Q: What does HSE give for N on O's site next to interstitial Ga in β-Ga2O3 (C2/m) (charge +1, spin 1/2, on the O site with 3 Ga at a mean 1.87 Å, about Cs symmetry) (remark: this charge is never the stable one)?
A: The integrated spin density summed over all Ga sites is 0.51 electrons, the integrated spin density summed over all N sites is 0.00 electrons and the integrated spin density summed over all O sites is 0.49 electrons.

Q: What does DD-PBE0 on HSE06 geometries give for the Ga_Zr–V_O pair in monoclinic zirconia (charge 0, spin 1/2, on the O site with 3 Zr at a mean 2.09 Å, about C1 symmetry) (remark: this charge is never the stable one)?
A: The integrated spin density summed over all Ga sites is 0.11 electrons, the integrated spin density summed over all O sites is 0.34 electrons and the integrated spin density summed over all Zr sites is 0.55 electrons.

Q: What does HSE give for Li on Ga's site next to Mg on Ga's site in wurtzite GaN (P63mc) (charge -1, spin 1, about Cs symmetry)?
A: The integrated spin density summed over all Ga sites is -0.03 electrons, the integrated spin density summed over all Li sites is 0.07 electrons, the integrated spin density summed over all Mg sites is 0.01 electrons and the integrated spin density summed over all N sites is 1.96 electrons.